DFT results

Boltzmann equation in r²SCAN+rVV10 gives W2Si2AsP5 [P3m1, no. 156] (temperature: 300) an average lattice thermal conductivity at 300 K from the Boltzmann transport equation with r2SCAN of 60.32 W/(m·K), a smallest principal value of the lattice thermal conductivity tensor at 300 K from the Boltzmann transport equation with r²SCAN of 2.08 W/(m·K), a lattice thermal conductivity anisotropy κ_max/κ_min at 300 K (dispersion-corrected r2SCAN) of 43.0, a mean relative phonon linewidth at 300 K (dispersion-corrected r2SCAN) of 0.2 % and a proportion of κL due to wave-like phonon tunnelling at 300 K (Boltzmann equation, r2SCAN) of 0.00 %. Boltzmann equation in r²SCAN gives LaAsO4 (lanthanum orthoarsenate) [I4_1/amd, no. 141] (temperature: 300) an average lattice thermal conductivity at 300 K from the Boltzmann transport equation with r2SCAN of 9.18 W/(m·K), a smallest principal value of the lattice thermal conductivity tensor at 300 K from the Boltzmann transport equation with r²SCAN of 7.90 W/(m·K), a highest-to-lowest directional ratio of lattice thermal conductivity κl at 300 K obtained by solving the BTE with r2SCAN force constants of 1.49, an average phonon broadening relative to mode frequency at 300 K from the BTE with the r2SCAN functional of 1.34 % and a proportion of κL due to wave-like phonon tunnelling at 300 K (Boltzmann equation, r2SCAN) of 3.45 %. Boltzmann equation in r²SCAN predicts that ordered Mg0.75Zn0.25S [P-43m, no. 215] (temperature: 300) has an average lattice thermal conductivity at 300 K from the Boltzmann transport equation with r2SCAN of 17.63 W/(m·K), a lattice thermal conductivity along the least conductive direction at 300 K (r2SCAN) of 17.6 W/(m·K), a highest-to-lowest directional ratio of lattice thermal conductivity κl at 300 K obtained by solving the BTE with r2SCAN force constants of 1.00, an average phonon broadening relative to mode frequency at 300 K from the BTE with the r2SCAN functional of 0.77 % and a proportion of κL due to wave-like phonon tunnelling at 300 K (Boltzmann equation, r2SCAN) of 1.47 %. Boltzmann equation in r²SCAN gives GaSi2PO2N4 [P1, no. 1] (temperature: 300) an average lattice thermal conductivity at 300 K from the Boltzmann transport equation with r2SCAN of 45.69 W/(m·K), a lattice thermal conductivity along the least conductive direction at 300 K (r2SCAN) of 38.4 W/(m·K), a highest-to-lowest directional ratio of lattice thermal conductivity κl at 300 K obtained by solving the BTE with r2SCAN force constants of 1.31, an average phonon broadening relative to mode frequency at 300 K from the BTE with the r2SCAN functional of 0.54 % and a proportion of κL due to wave-like phonon tunnelling at 300 K (Boltzmann equation, r2SCAN) of 0.21 %. Boltzmann equation in r²SCAN predicts that IrTaO4 [P-42_1m, no. 113] (temperature: 300) has an average lattice thermal conductivity at 300 K from the Boltzmann transport equation with r2SCAN of 18.50 W/(m·K), a smallest principal value of the lattice thermal conductivity tensor at 300 K from the Boltzmann transport equation with r²SCAN of 15.50 W/(m·K), a highest-to-lowest directional ratio of lattice thermal conductivity κl at 300 K obtained by solving the BTE with r2SCAN force constants of 1.29, an average phonon broadening relative to mode frequency at 300 K from the BTE with the r2SCAN functional of 0.94 % and a proportion of κL due to wave-like phonon tunnelling at 300 K (Boltzmann equation, r2SCAN) of 1.57 %. Boltzmann equation in r²SCAN+rVV10 gives chalcopyrite MgSnSb2 (temperature: 300) an average lattice thermal conductivity at 300 K from the Boltzmann transport equation with r2SCAN of 7.91 W/(m·K), a smallest principal value of the lattice thermal conductivity tensor at 300 K from the Boltzmann transport equation with r²SCAN of 7.88 W/(m·K), a highest-to-lowest directional ratio of lattice thermal conductivity κl at 300 K obtained by solving the BTE with r2SCAN force constants of 1.01, an average phonon broadening relative to mode frequency at 300 K from the BTE with the r2SCAN functional of 0.90 % and a proportion of κL due to wave-like phonon tunnelling at 300 K (Boltzmann equation, r2SCAN) of 1.00 %. Boltzmann equation in r²SCAN predicts that CaIn2O4 (calcium indium oxide) [Fd-3m, no. 227] (temperature: 300) has an average lattice thermal conductivity at 300 K from the Boltzmann transport equation with r2SCAN of 14.62 W/(m·K), a lattice thermal conductivity along the least conductive direction at 300 K (r2SCAN) of 14.6 W/(m·K), a highest-to-lowest directional ratio of lattice thermal conductivity κl at 300 K obtained by solving the BTE with r2SCAN force constants of 1.00, an average phonon broadening relative to mode frequency at 300 K from the BTE with the r2SCAN functional of 1.55 % and a proportion of κL due to wave-like phonon tunnelling at 300 K (Boltzmann equation, r2SCAN) of 3.96 %. Boltzmann equation in r²SCAN+rVV10 gives CsNa3Ga4Sb16 [Pm, no. 6] (temperature: 300) an average lattice thermal conductivity at 300 K from the Boltzmann transport equation with r2SCAN of 0.52 W/(m·K), a smallest principal value of the lattice thermal conductivity tensor at 300 K from the Boltzmann transport equation with r²SCAN of 0.26 W/(m·K), a highest-to-lowest directional ratio of lattice thermal conductivity κl at 300 K obtained by solving the BTE with r2SCAN force constants of 3.75, an average phonon broadening relative to mode frequency at 300 K from the BTE with the r2SCAN functional of 5.33 % and a proportion of κL due to wave-like phonon tunnelling at 300 K (Boltzmann equation, r2SCAN) of 26.85 %. Boltzmann equation in r²SCAN gives LaMo3O6 [P-1] (temperature: 300) an average lattice thermal conductivity at 300 K from the Boltzmann transport equation with r2SCAN of 10.91 W/(m·K), a smallest principal value of the lattice thermal conductivity tensor at 300 K from the Boltzmann transport equation with r²SCAN of 7.08 W/(m·K), a highest-to-lowest directional ratio of lattice thermal conductivity κl at 300 K obtained by solving the BTE with r2SCAN force constants of 1.82 and an average phonon broadening relative to mode frequency at 300 K from the BTE with the r2SCAN functional of 0.64 %. Boltzmann equation in r²SCAN predicts that Pd3Pt5Se8 [P-4, no. 81] (temperature: 300, grain: 50) has an average lattice thermal conductivity at 300 K from the Boltzmann transport equation with r2SCAN of 12.11 W/(m·K), a smallest principal value of the lattice thermal conductivity tensor at 300 K from the Boltzmann transport equation with r²SCAN of 11.14 W/(m·K), a highest-to-lowest directional ratio of lattice thermal conductivity κl at 300 K obtained by solving the BTE with r2SCAN force constants of 1.13, an average phonon broadening relative to mode frequency at 300 K from the BTE with the r2SCAN functional of 0.48 %, a proportion of κL due to wave-like phonon tunnelling at 300 K (Boltzmann equation, r2SCAN) of 0.89 % and a direction-averaged κL (r2SCAN, 300 K, 50 nm grains) of 3.6 W/(m·K). Boltzmann equation in r²SCAN predicts that Y2Ni2O7 [Fd-3m, no. 227] (temperature: 300, grain: 50) has an average lattice thermal conductivity at 300 K from the Boltzmann transport equation with r2SCAN of 9.97 W/(m·K), a smallest principal value of the lattice thermal conductivity tensor at 300 K from the Boltzmann transport equation with r²SCAN of 9.97 W/(m·K), a highest-to-lowest directional ratio of lattice thermal conductivity κl at 300 K obtained by solving the BTE with r2SCAN force constants of 1.00, an average phonon broadening relative to mode frequency at 300 K from the BTE with the r2SCAN functional of 1.55 %, a proportion of κL due to wave-like phonon tunnelling at 300 K (Boltzmann equation, r2SCAN) of 6.17 % and a direction-averaged κL (r2SCAN, 300 K, 50 nm grains) of 4.8 W/(m·K). Boltzmann equation in r²SCAN gives Al3SiP2ON7 [Pm] (temperature: 300, grain: 20) an average lattice thermal conductivity at 300 K from the Boltzmann transport equation with r2SCAN of 79.15 W/(m·K), a smallest principal value of the lattice thermal conductivity tensor at 300 K from the Boltzmann transport equation with r²SCAN of 42.98 W/(m·K), a highest-to-lowest directional ratio of lattice thermal conductivity κl at 300 K obtained by solving the BTE with r2SCAN force constants of 3.12, an average phonon broadening relative to mode frequency at 300 K from the BTE with the r2SCAN functional of 0.37 %, a proportion of κL due to wave-like phonon tunnelling at 300 K (Boltzmann equation, r2SCAN) of 0.28 % and a direction-averaged κL (r2SCAN, 300 K, 20 nm grains) of 15.8 W/(m·K). Boltzmann equation in r²SCAN gives Na2AgAl3Se6 [C2/c, no. 15] (temperature: 300) an average lattice thermal conductivity at 300 K from the Boltzmann transport equation with r2SCAN of 0.49 W/(m·K), a smallest principal value of the lattice thermal conductivity tensor at 300 K from the Boltzmann transport equation with r²SCAN of 0.33 W/(m·K), a highest-to-lowest directional ratio of lattice thermal conductivity κl at 300 K obtained by solving the BTE with r2SCAN force constants of 1.80, a mode-averaged phonon linewidth normalized by frequency at 300 K with the r2SCAN meta-GGA of 7.7 % and a r2SCAN coherence fraction κC/(κP + κC) at 300 K of 50 %. Boltzmann equation in r²SCAN predicts that CoBO3 [R-3c, no. 167] (temperature: 300) has an average lattice thermal conductivity at 300 K from the Boltzmann transport equation with r2SCAN of 68.54 W/(m·K), a lattice thermal conductivity along the least conductive direction at 300 K (r2SCAN) of 64.6 W/(m·K), a highest-to-lowest directional ratio of lattice thermal conductivity κl at 300 K obtained by solving the BTE with r2SCAN force constants of 1.09, an average phonon broadening relative to mode frequency at 300 K from the BTE with the r2SCAN functional of 0.45 % and a proportion of κL due to wave-like phonon tunnelling at 300 K (Boltzmann equation, r2SCAN) of 0.49 %. Boltzmann equation in r²SCAN gives thortveitite-type indium pyrosilicate (temperature: 300) an average lattice thermal conductivity at 300 K from the Boltzmann transport equation with r2SCAN of 9.26 W/(m·K), a lattice thermal conductivity along the least conductive direction at 300 K (r2SCAN) of 8.00 W/(m·K), a highest-to-lowest directional ratio of lattice thermal conductivity κl at 300 K obtained by solving the BTE with r2SCAN force constants of 1.35, an average phonon broadening relative to mode frequency at 300 K from the BTE with the r2SCAN functional of 1.65 % and a proportion of κL due to wave-like phonon tunnelling at 300 K (Boltzmann equation, r2SCAN) of 2.81 %. Boltzmann equation in r²SCAN+rVV10 gives Li2HgSiTe4 [I-42m, no. 121] (temperature: 300) an average lattice thermal conductivity at 300 K from the Boltzmann transport equation with r2SCAN of 1.42 W/(m·K), a smallest principal value of the lattice thermal conductivity tensor at 300 K from the Boltzmann transport equation with r²SCAN of 1.08 W/(m·K), a highest-to-lowest directional ratio of lattice thermal conductivity κl at 300 K obtained by solving the BTE with r2SCAN force constants of 1.47, an average phonon broadening relative to mode frequency at 300 K from the BTE with the r2SCAN functional of 3.08 % and a proportion of κL due to wave-like phonon tunnelling at 300 K (Boltzmann equation, r2SCAN) of 6.01 %. Boltzmann equation in r²SCAN+rVV10 predicts that Cs2RbAg2GaS4 [P21/c] (temperature: 300) has an average lattice thermal conductivity at 300 K from the Boltzmann transport equation with r2SCAN of 0.33 W/(m·K), a smallest principal value of the lattice thermal conductivity tensor at 300 K from the Boltzmann transport equation with r²SCAN of 0.32 W/(m·K), a highest-to-lowest directional ratio of lattice thermal conductivity κl at 300 K obtained by solving the BTE with r2SCAN force constants of 1.15, a mean relative phonon linewidth at 300 K (dispersion-corrected r2SCAN) of 6.2 % and an off-diagonal share of the phonon thermal conductivity at 300 K (r2SCAN including dispersion interactions) of 46 %. Boltzmann equation in r²SCAN gives Zn2AuInSn2Te8 [P-4, no. 81] (temperature: 300) an average lattice thermal conductivity at 300 K from the Boltzmann transport equation with r2SCAN of 0.83 W/(m·K), a smallest principal value of the lattice thermal conductivity tensor at 300 K from the Boltzmann transport equation with r²SCAN of 0.73 W/(m·K), a highest-to-lowest directional ratio of lattice thermal conductivity κl at 300 K obtained by solving the BTE with r2SCAN force constants of 1.21, an average phonon broadening relative to mode frequency at 300 K from the BTE with the r2SCAN functional of 2.44 % and a proportion of κL due to wave-like phonon tunnelling at 300 K (Boltzmann equation, r2SCAN) of 9.35 %. Boltzmann equation in r²SCAN gives orthorhombic zinc germanium dinitride [Pna2_1, no. 33] (temperature: 300, grain: 2) an average lattice thermal conductivity at 300 K from the Boltzmann transport equation with r2SCAN of 64.45 W/(m·K), a smallest principal value of the lattice thermal conductivity tensor at 300 K from the Boltzmann transport equation with r²SCAN of 62.44 W/(m·K), a highest-to-lowest directional ratio of lattice thermal conductivity κl at 300 K obtained by solving the BTE with r2SCAN force constants of 1.08, an average phonon broadening relative to mode frequency at 300 K from the BTE with the r2SCAN functional of 0.72 %, a proportion of κL due to wave-like phonon tunnelling at 300 K (Boltzmann equation, r2SCAN) of 0.31 % and an orientationally averaged lattice thermal conductivity κ_lat for 2 nm grains at 300 K from the Boltzmann transport equation with r2SCAN of 1.65 W/(m·K). Boltzmann equation in r²SCAN+rVV10 predicts that ordered Mg0.75Hg0.25Te [I-42m, no. 121] (temperature: 300) has an average lattice thermal conductivity at 300 K from the Boltzmann transport equation with r2SCAN of 1.90 W/(m·K), a smallest principal value of the lattice thermal conductivity tensor at 300 K from the Boltzmann transport equation with r²SCAN of 1.78 W/(m·K), a highest-to-lowest directional ratio of lattice thermal conductivity κl at 300 K obtained by solving the BTE with r2SCAN force constants of 1.10, a mean relative phonon linewidth at 300 K (dispersion-corrected r2SCAN) of 1.9 % and a proportion of κL due to wave-like phonon tunnelling at 300 K (Boltzmann equation, r2SCAN) of 4.12 %. Boltzmann equation in r²SCAN predicts that Ba7Ru2O12 [P21212] (temperature: 300) (remark: without scattering by spins) has an average lattice thermal conductivity at 300 K from the Boltzmann transport equation with r2SCAN of 1.32 W/(m·K), a smallest principal value of the lattice thermal conductivity tensor at 300 K from the Boltzmann transport equation with r²SCAN of 1.17 W/(m·K) and a highest-to-lowest directional ratio of lattice thermal conductivity κl at 300 K obtained by solving the BTE with r2SCAN force constants of 1.31. Boltzmann equation in r²SCAN+rVV10 predicts that ScSbTe3 [C2/c] (temperature: 300) has an average lattice thermal conductivity at 300 K from the Boltzmann transport equation with r2SCAN of 1.34 W/(m·K), a smallest principal value of the lattice thermal conductivity tensor at 300 K from the Boltzmann transport equation with r²SCAN of 0.99 W/(m·K), a highest-to-lowest directional ratio of lattice thermal conductivity κl at 300 K obtained by solving the BTE with r2SCAN force constants of 1.58, an average phonon broadening relative to mode frequency at 300 K from the BTE with the r2SCAN functional of 1.93 % and a proportion of κL due to wave-like phonon tunnelling at 300 K (Boltzmann equation, r2SCAN) of 8.44 %. Boltzmann equation in r²SCAN predicts that chalcopyrite beryllium silicon nitride (temperature: 300, grain: 20) has an average lattice thermal conductivity at 300 K from the Boltzmann transport equation with r2SCAN of 179.40 W/(m·K), a smallest principal value of the lattice thermal conductivity tensor at 300 K from the Boltzmann transport equation with r²SCAN of 166.58 W/(m·K), a highest-to-lowest directional ratio of lattice thermal conductivity κl at 300 K obtained by solving the BTE with r2SCAN force constants of 1.23, an average phonon broadening relative to mode frequency at 300 K from the BTE with the r2SCAN functional of 0.10 %, a proportion of κL due to wave-like phonon tunnelling at 300 K (Boltzmann equation, r2SCAN) of 0.00 % and a direction-averaged κL (r2SCAN, 300 K, 20 nm grains) of 26.7 W/(m·K). Boltzmann equation in r²SCAN+rVV10 predicts that PbSnGeTe3 [Cm, no. 8] (temperature: 300) has an average lattice thermal conductivity at 300 K from the Boltzmann transport equation with r2SCAN of 1.00 W/(m·K), a smallest principal value of the lattice thermal conductivity tensor at 300 K from the Boltzmann transport equation with r²SCAN of 0.81 W/(m·K), a highest-to-lowest directional ratio of lattice thermal conductivity κl at 300 K obtained by solving the BTE with r2SCAN force constants of 1.45, an average phonon broadening relative to mode frequency at 300 K from the BTE with the r2SCAN functional of 4.20 % and a proportion of κL due to wave-like phonon tunnelling at 300 K (Boltzmann equation, r2SCAN) of 16.07 %. Boltzmann equation in r²SCAN+rVV10 predicts that ordered Mg0.125Cd0.875Te2 [P-1, no. 2] (temperature: 300) has an average lattice thermal conductivity at 300 K from the Boltzmann transport equation with r2SCAN of 0.76 W/(m·K), a smallest principal value of the lattice thermal conductivity tensor at 300 K from the Boltzmann transport equation with r²SCAN of 0.75 W/(m·K), a highest-to-lowest directional ratio of lattice thermal conductivity κl at 300 K obtained by solving the BTE with r2SCAN force constants of 1.04, an average phonon broadening relative to mode frequency at 300 K from the BTE with the r2SCAN functional of 5.91 % and a proportion of κL due to wave-like phonon tunnelling at 300 K (Boltzmann equation, r2SCAN) of 27.29 %. Boltzmann equation in r²SCAN predicts that CeSn7O16 [Fmmm, no. 69] (temperature: 300) has an average lattice thermal conductivity at 300 K from the Boltzmann transport equation with r2SCAN of 16.01 W/(m·K), a lattice thermal conductivity along the least conductive direction at 300 K (r2SCAN) of 12.2 W/(m·K), a highest-to-lowest directional ratio of lattice thermal conductivity κl at 300 K obtained by solving the BTE with r2SCAN force constants of 1.86 and an average phonon broadening relative to mode frequency at 300 K from the BTE with the r2SCAN functional of 1.16 %. Boltzmann equation in r²SCAN predicts that ZrSnO4 [Cmmm] (temperature: 300, grain: 20) has an average lattice thermal conductivity at 300 K from the Boltzmann transport equation with r2SCAN of 22.35 W/(m·K), a smallest principal value of the lattice thermal conductivity tensor at 300 K from the Boltzmann transport equation with r²SCAN of 18.20 W/(m·K), a highest-to-lowest directional ratio of lattice thermal conductivity κl at 300 K obtained by solving the BTE with r2SCAN force constants of 1.66, an average phonon broadening relative to mode frequency at 300 K from the BTE with the r2SCAN functional of 1.33 %, a proportion of κL due to wave-like phonon tunnelling at 300 K (Boltzmann equation, r2SCAN) of 3.95 % and a direction-averaged κL (r2SCAN, 300 K, 20 nm grains) of 7.7 W/(m·K). Boltzmann equation in r²SCAN predicts that Ag2InIrO4 [P-31m] (temperature: 300, grain: 50) has an average lattice thermal conductivity at 300 K from the Boltzmann transport equation with r2SCAN of 17.90 W/(m·K), a smallest principal value of the lattice thermal conductivity tensor at 300 K from the Boltzmann transport equation with r²SCAN of 14.83 W/(m·K), a highest-to-lowest directional ratio of lattice thermal conductivity κl at 300 K obtained by solving the BTE with r2SCAN force constants of 1.31, an average phonon broadening relative to mode frequency at 300 K from the BTE with the r2SCAN functional of 2.27 %, a proportion of κL due to wave-like phonon tunnelling at 300 K (Boltzmann equation, r2SCAN) of 1.81 % and a direction-averaged κL (r2SCAN, 300 K, 50 nm grains) of 7.3 W/(m·K). Boltzmann equation in r²SCAN predicts that AlWO4 [C2/m, no. 12] (temperature: 300) has an average lattice thermal conductivity at 300 K from the Boltzmann transport equation with r2SCAN of 33.22 W/(m·K), a smallest principal value of the lattice thermal conductivity tensor at 300 K from the Boltzmann transport equation with r²SCAN of 19.60 W/(m·K), a highest-to-lowest directional ratio of lattice thermal conductivity κl at 300 K obtained by solving the BTE with r2SCAN force constants of 2.34, an average phonon broadening relative to mode frequency at 300 K from the BTE with the r2SCAN functional of 0.86 % and a proportion of κL due to wave-like phonon tunnelling at 300 K (Boltzmann equation, r2SCAN) of 1.39 %. Boltzmann equation in r²SCAN+rVV10 gives AgAuGa2Te4 [I-4] (temperature: 300) an average lattice thermal conductivity at 300 K from the Boltzmann transport equation with r2SCAN of 0.56 W/(m·K), a smallest principal value of the lattice thermal conductivity tensor at 300 K from the Boltzmann transport equation with r²SCAN of 0.50 W/(m·K), a highest-to-lowest directional ratio of lattice thermal conductivity κl at 300 K obtained by solving the BTE with r2SCAN force constants of 1.17, an average phonon broadening relative to mode frequency at 300 K from the BTE with the r2SCAN functional of 6.42 % and a proportion of κL due to wave-like phonon tunnelling at 300 K (Boltzmann equation, r2SCAN) of 18.30 %. Boltzmann equation in r²SCAN+rVV10 gives ScSbO3 [R-3, no. 148] (temperature: 300) an average lattice thermal conductivity at 300 K from the Boltzmann transport equation with r2SCAN of 15.14 W/(m·K), a mean relative phonon linewidth at 300 K (dispersion-corrected r2SCAN) of 1.4 % and a proportion of κL due to wave-like phonon tunnelling at 300 K (Boltzmann equation, r2SCAN) of 1.27 %. Boltzmann equation in r²SCAN+D4 gives Al4O3(AsO4)2 [P-1, no. 2] (temperature: 300) an average lattice thermal conductivity at 300 K from the Boltzmann transport equation with r2SCAN of 5.71 W/(m·K), a lowest directional κL at 300 K (r2SCAN+vdW) of 2.54 W/(m·K), a highest-to-lowest directional ratio of lattice thermal conductivity κl at 300 K obtained by solving the BTE with r2SCAN force constants of 3.11, a mean relative phonon linewidth at 300 K (dispersion-corrected r2SCAN) of 1.9 % and a proportion of κL due to wave-like phonon tunnelling at 300 K (Boltzmann equation, r2SCAN) of 7.28 %.